r2SCAN meta-GGA predicts that the (021) surface of Zr2CdIn [Cmmm] (remark: on (021), next to Zr) has an energy barrier for NH3 dissociation from the molecularly adsorbed state (r²SCAN) of 0.79 eV, an EFS(NH3 dissociation, adjacent fragments, r²SCAN) of -2.43 eV and a NH3 dissociation TS energy (r2SCAN) of -0.283 eV.
HSE06 hybrid DFT predicts that La2Zn2O5 [#15] has a theoretical minimum direct energy gap of 4.09 eV.